First-principles data

We ran ωB97M-V//ωB97X-D3(BJ) on gaseous Hf(MeCp)2⁻ (quartet, anion of: bis(methylcyclopentadienyl)hafnium) (remark: more diffuse functions might bind the anion more) and found that its electronic energy of the doublet relative to the quartet is 0.15 eV.
When SiF* + H* → HF* + Si* on Mo₅Si₃ (110), Si-terminated surface is calculated with harmonic transition-state theory on RPBE//rev-vdW-DF2, the log10 of the forward rate constant in s⁻¹ (200 °C, per site at unit coverages) is -13.3, the log10 of the forward rate constant in s⁻¹ (300 °C, per site at unit coverages) is -8.6, the log10 of the forward rate constant in s⁻¹ (400 °C, per site at unit coverages) is -5.3 and the log10 of the backward rate constant in s⁻¹ (300 °C, per site at unit coverages) is 5.5.
When the band of the N-H stretch of NH bonded to two Si (6 modes per cell) on β-Si₃N₄(10-10) functionalized with NH₂ at 4.5/nm² and NH at 4.5/nm² (1.3 nm² surface cell) is calculated with rev-vdW-DF2, the mean length of the stretching bonds is 1.023 Å.
When the first intermediate in the aqueous cleavage of the Si-O bond of Si(OH)3-OAs(OH)2 (a cluster model of arsenic-doped oxide) by water (helped by H3PO4) (3 further explicit waters, etchant at 1 mol/L, associative path; at this point: adduct) is calculated with B3LYP-D4/C-PCM, the Si-O distance (bond to the leaving group) is 1.753 Å.
We ran r2SCAN ΔSCF on an O atom (neighbours In at 2.11 Å (which has 5 O), In at 2.25 Å (6 O), In at 2.27 Å (6 O), In at 2.39 Å (6 O)) in InGaZnO₄ (amorphous, quench rate = 270 K/ps) (undefected host, quenched structure no. 3) (remark: not checked against measurements; a learned potential made the glass) and found that its core-level O 1s binding-energy shift (relative to its element's mean in the defect-free film) is -0.32 eV.
We ran transition-state theory on rev-vdW-DF2//r2SCAN+rVV10 on H2 adsorbed on a full inhibitor layer of bis(dimethylamino)dimethylsilane (bound by SiMe2(NMe2)2 + H* → SiC4H12N* + C2H7N; 2.3 per nm²) on hydroxylated monoclinic ZrO2(-111), with 4.5 bridging OH per nm² (1.33 nm² cell, gas at 10 Pa) (remark: r2SCAN+rVV10 missed its lab check on layers' densities and losses) and found that its log10 of the equilibrium fractional coverage by the intact molecule, ignoring reactions (250 °C) is -9.5.
We ran r2SCAN+SOC + Boltzmann transport with a constant mean free path on Sn3 Sr1 (R-3m) (geometry optimized at the r²SCAN level) (remark: the same calculation in r2SCAN missed its lab check) and found that its apparent carrier density from the size of the mean Hall coefficient at 295 K is 1.04 ×10²² cm⁻³ and its Hall mobility at 295 K per nm of mean free path is 2.05 cm²/(V s).
We ran TASK on L12 Al₃Lu (remark: not checked against measurements) and found that its Fermi surface area summed over both spins is 22.2 Å⁻², its mean Fermi velocity is 11.5 ×10⁵ m/s and its density of states at the Fermi level is 0.236 states/(eV atom).
We ran rev-vdW-DF2//r2SCAN+rVV10 on the reaction O-H* + Ta(NMe2)5 → O-Ta(NMe2)4* + HNMe2 (first ligand exchange) on α-cristobalite SiO₂(101) with 4.9 single Si-OH groups per nm² (1.63 nm² supercell) (remark: r2SCAN+rVV10 missed its lab check on barriers; a lower path may exist; the saddle may be that of another motion) and found that its activation barrier (from an intermediate) is 0.26 eV, its transition-state energy (relative to the separated reactants) is -0.73 eV, its reverse barrier (from the adsorbed products) is 0.90 eV and its overall barrier (largest rise from any state to a later one, desorption included) is 0.62 eV.
We ran r2SCAN on Si (Fd-3m) (sheared along [-1-12] on (111), cell otherwise free to relax) (remark: not checked against measurements; approximate; only a few wavevectors were tested) and found that its true stress at the first instability (an elastic one) is 13.7 GPa and its engineering shear strain at the first instability is 23.4 %.
When the first intermediate in the aqueous cleavage of the Si-O bond of SiF3-OSiH3 (a cluster model of SiO2) by water (helped by NH3) (3 further explicit waters, etchant at 1 mol/L, associative path; at this point: adduct) is calculated with B3LYP-D4/C-PCM, the Si-O distance (bond to the leaving group) is 1.647 Å.
When a neutral Be atom interacting with a neutral N atom in vacuum (lowest state found, a positive value means N is the positive end of the dipole) is calculated with scalar-relativistic r2SCAN, the dipole moment (0.6 Å apart) is 1.68 D, the dipole moment (0.7 Å apart) is 1.18 D, the dipole moment (0.8 Å apart) is -3.40 D, the dipole moment (0.9 Å apart) is -3.96 D, the dipole moment (1 Å apart) is -4.19 D and the dipole moment (1.1 Å apart) is -4.46 D.
We ran PBEsol on Sr-doped tetragonal (P42/nmc) Hf₀.₇₅Zr₀.₂₅O₂ with Sr on 6.25% of cation sites and compensating vacancies on 3.12% of O sites (no applied stress, one SQS realization with cell contents Hf₂₃Zr₇Sr₂O₆₂) (remark: not checked against measurements; the tetragonal cell is distorted, and is tetragonal only on average) and found that its shortest edge of the pseudocubic cell is 5.103 Å, its middle edge of the pseudocubic cell is 5.108 Å and its longest edge of the pseudocubic cell is 5.147 Å.
We ran PBEsol on Hf₀.₅Zr₀.₅O₂ in the polar orthorhombic Pca2_1 structure with Al replacing 6.25% and Sc replacing 6.25% of the cations, charge-balanced by vacancies on 3.12% of the O sites (σ = 0, Hf₁₄Zr₁₄Al₂Sc₂O₆₂ SQS (one configuration), homogeneous P reversal through Pbcm, O anions traversing the metal planes) (remark: not checked against measurements; a more distorted form of the stress-free polar phase is lower) and found that its switching barrier is 131.8 meV per formula unit, its energy of the reversed state relative to the start, with the dopants left in place is 12.5 meV per formula unit and its spontaneous polarization (half the charge switched along c) is 73.6 μC/cm².
We ran B3LYP-D4/C-PCM on the transition state in the aqueous cleavage of the Ga-O bond of GaF2(H2O)-OGa(OH)2(H2O) (a cluster model of Ga2O3) by acid hydrolysis with H3O⁺ (3 further explicit waters, etchant at 1 mol/L, hydrolysis; at this point: Ga-O breaks) and found that its Ga-O distance (bond to the leaving group) is 3.011 Å and its magnitude of the imaginary frequency is 77 cm-1.
We ran r2SCAN on an O atom (neighbours Ga at 1.79 Å (which has 4 O), Ga at 1.80 Å (4 O); 2.17 Å from the defect) at an O vacancy holding one H (charge +1; as H on metal; the missing O was bonded to 2 In and 1 Ga; nearest metals In at 1.9 Å, In at 2.1 Å, Ga at 2.6 Å, Ga at 3.1 Å and Ga at 3.3 Å) in amorphous InGaO_x (In/Ga = 2/1) (remark: such values missed their lab check; a learned potential made the glass; the sign means little, as η is near 1) and found that its quadrupole coupling C_Q of ¹⁷O is -4.70 MHz and its field-gradient asymmetry η is 0.98.
We ran r2SCAN+rVV10//rev-vdW-DF2 on HfNBr* → HfN* + Br* on the Hf/N-terminated HfN(100) surface (remark: the same calculation in rev-vdW-DF2 missed its lab check; the program warned about an electronic state) and found that its activation barrier from the adsorbed reactant is 0.60 eV.
When C at the Σ3 (112)[1-10] symmetric tilt grain boundary in fcc Rh (interstitial, 2.83 solute atoms per nm²) is calculated with LAK + Landauer transport (remark: the same calculation in r2SCAN missed its lab check on pure metals' clean boundaries; may not be converged), the specific resistance added to the clean boundary's is 0.023 fΩ m², the specific resistance is 0.370 fΩ m², the mean electron reflection probability is 46.3 % and the Landauer conductance per area is 1.250 ×10¹⁵ S/m².
When the reaction O-[C4H12NSi]* + HfCpCl3 → O-Hf(C5H5)Cl2* + [C4H12NSi]Cl (HfCpCl3 = trichloro(cyclopentadienyl)hafnium) at a full inhibitor layer of bis(dimethylamino)dimethylsilane (bound by SiMe2(NMe2)2 + H* → SiC4H12N* + C2H7N; 1.7 per nm²), less one molecule per cell, on amorphous HfO₂ with 6.7 OH per 100 Å² of surface (surface cell area 1.19 nm²) is calculated with ωB97M-V//r2SCAN+rVV10 (remark: not checked against measurements; one patch of a glass that a learned potential made), the transition-state energy (relative to the separated reactants) is 1.03 eV, the activation barrier (from the adsorbed state) is 2.45 eV, the reaction energy (from the separated reactants to the adsorbed products) is -0.62 eV and the reaction energy (from the separated reactants to the separated products) is 0.27 eV.
We ran HSE06 on r2SCAN+rVV10 geometries on La substituting for Hf paired with an O vacancy at the 180° domain wall on (100) in polar orthorhombic (Pca2₁) HfO₂ (defect complex of charge +1 at (0.5, 0, 0.5) and (0.25, -0.25, 0.25) in the paraelectric parent cell, 3-coordinated O site, one per 51 Å² of wall, tetragonal pattern unreversed, polar layers unshifted, oxygen staying within its cation tetrahedron as the wall advances) (remark: not checked against measurements; depends on the cell's width) and found that its barrier for the same area of wall without the defect is 0.337 eV.
When P on Ga's site in zinc-blende GaAs (F-43m) (net spin 0 μB at charge +2 and 1 μB at charge +1) is calculated with r2SCAN (remark: such energies were too low in their lab check), the vertical emission energy if radiative (electron capture at charge +2) is 0.35 eV, the vertical photoionization energy (electron release from charge +1) is 0.71 eV, the vertical emission energy if radiative (hole capture at charge +1) is 0.25 eV and the vertical photoionization energy (hole release from charge +2) is 0.61 eV.
When gaseous Bi(SiMe3)Cl2 is calculated with PBE0-D3(BJ), the Bi-Si distance (centre to ligand) is 2.694 Å, the Bi-Cl distance (centre to ligand) is 2.458 Å, the intrinsic atomic orbital charge on the central Bi is 0.70 e and the Bader charge on the central Bi is 0.90 e.
When the reaction HfCp(NMe2)3 → C11H22HfN3* + H* (by C-H scission; HfCp(NMe2)3 = (cyclopentadienyl)tris(dimethylamido)hafnium) at a full inhibitor layer of benzenethiol (bound by PhSH → C6H5* + S* + ½ H2; 1.9 per nm²) on bare Ru(0001) (1.57 nm² cell, gas at 10 Pa) is calculated with transition-state theory on optB88-vdW//r2SCAN+rVV10 (remark: not checked against measurements; the inhibitors move aside, over an unknown barrier; with estimated vibrations), the Arrhenius activation energy of the reaction from the adsorbed state (250 °C) is 1.45 eV, the log10 of the rate constant of the reaction from the adsorbed state in s⁻¹ (250 °C) is -5.6 and the log10 of the reaction probability per collision (250 °C) is -15.5.
When the reaction H2O* + Cl* → HCl* + OH* on Si-terminated Mo3Si(110) is calculated with rev-vdW-DF2, the O-H distance in the transition state (breaking bond) is 3.56 Å, the H-Cl distance in the transition state (forming bond) is 1.31 Å, the magnitude of the transition state's imaginary frequency (rigid slab) is 124 cm-1, the net Bader charge on the adsorbate in the transition state is -0.81 e and the zero-point correction to the forward barrier is -0.13 eV.